With PW91, we obtain for BaPb3S2O10 [Cm] a formation energy of -1.58 eV/atom.
Calculations on LiAg3 [P63/mmc] with GGA-PBEsol yield a lattice constant a of 5.633 Å, a lattice constant c of 4.667 Å, a density of 8.558 g/cm³, a mean distance to the nearest neighbour of 2.802 Å and a shortest distance between two atoms of 2.798 Å.
With rev-vdW-DF2, we obtain for PbBi2Te4 [R3m] a lattice constant a of 4.467 Å and a lattice constant c of 42.35 Å.
With GGA-PBE, we obtain for a 2D slab of BiSbSeSTe an electron affinity of 4.70 eV.
With GGA-PBEsol, we obtain for α-LiAlO2 ((0001) biaxial strain ε = +1% (a {111} plane of the underlying cubic structure)) a lattice constant a of 2.831 Å and a lattice constant c of 14.15 Å. In the lab, unstrained LiAlO2 (α, R-3m) shows a = 2.799, c = 14.18 Å.
Calculations on the HfC(11-20) surface [P63mc] (thickness t = 9.5 Å) with DFT-LDA (remark: doubtful: it includes the strain energy of another functional's geometry) yield a surface energy of 2.42 J/m2. In the lab, HfC (phase not stated) shows a mean surface energy of 2.13 J/m² (1723 K, multiphase equilibrium).
Calculations on the (010) surface of Al4As3Sb [Cm] (8.3 Å film) with GGA-PBE yield a calculated smallest direct gap of 1.306 eV.
With GGA-PBE, we obtain for the Nb3VC2(11-20) surface [P3m1] (thickness t = 9.3 Å) a mean distance to the nearest neighbour of 2.085 Å, a distance between the film's outermost nuclei of 7.716 Å and a shortest distance between two atoms of 1.957 Å.
Calculations on the (100) surface of CdHgS2 [Pca21] (7.2 Å film) with r2SCAN+D3(BJ) yield an ionization potential of 6.05 eV.
With GGA-PBE, we obtain for the Pb2CGe(11-20) surface [R3m] (thickness t = 4.1 Å) a calculated smallest direct gap of 0.499 eV.
With GGA-PBEsol, we obtain for Th4AsP3Te4 [I-42m] a formation energy of -1.19 eV/atom.
With HSE06@PBE, we obtain for the ZrSiO4(110) surface [I41/amd] (thickness t = 4.6 Å) an electron affinity of 3.00 eV.